[PBEsol on HSE06 geometries] β-Ga2O3 in C2/m, No. 12, Sb incorporated on the Ga sublattice (Sb_{Ga}), charge +1, spin 1/2, on the Ga site with 6 O at a mean 2.00 Å, about Cs symmetry, nucleus: Sb with 6 O at 2.05 to 2.17 Å, part of the defect and with the most spin (remark: this charge is never the stable one): C_Q(¹²¹Sb) = -46.3 MHz, spin-up minus spin-down electron count in the atom's Voronoi cell = 0.225 electrons
[DD-PBE0 on HSE06 geometries] tetragonal rutile O2Sn, Sb incorporated on the Sn sublattice adjacent to Zn incorporated on the Sn sublattice (Sb_{Sn}–Zn_{Sn}), charge 0, spin 1/2, about Cs symmetry, nucleus: Sb with 6 O at 1.94 to 2.03 Å, part of the defect, 4.99 Å from the atom with the most spin: C_Q(¹²¹Sb) = -70.7 MHz, spin-up minus spin-down electron count in the atom's Voronoi cell = 0.000 electrons